Formula; Case; Method; Remark; Result
non-crystalline InGaZnO4 formed by cooling at 270 kelvin per picosecond; "H atom (neighbours Ga at 1.57 Å (which has 3 O); nearest O at 2.73 and 2.77 Å) at an O vacancy holding one H (charge +1; as H on metal; the missing O was bonded to 1 In, 1 Ga and 2 Zn; nearest metals Ga at 1.9 Å, Zn at 2.4 Å, Zn at 2.5 Å, In at 2.8 Å and Ga at 3.3 Å)"; HSE06 on r²SCAN geometries; "such values missed their lab check, which had only other elements; a learned potential made the glass"; "²H QCC (C_Q) 0.078 MHz; asymmetry η_Q of the quadrupole coupling tensor 0.02"
amorphous SiO2 with 4.1 OH per nm²; "reaction O-H* + Hf(NMe2)4 → O-Hf(NMe2)3* + HNMe2 (Hf(NMe2)4 = tetrakis(dimethylamido)hafnium) at a full inhibitor layer of butyltrihydroxysilane (bound by Si(nBu)(OH)3 + H* → SiC4H11O2* + H2O; 2.8 per nm²), 1.45 nm² cell"; r²SCAN+rVV10; "an unconfirmed saddle; one patch of a glass that a learned potential made; the slab has a lower form"; "reacting H···N separation at the transition state 1.05 Å; reacting Hf···O separation at the transition state 3.12 Å; reacting O···H separation at the transition state 1.63 Å; reacting Hf···N separation at the transition state 2.32 Å"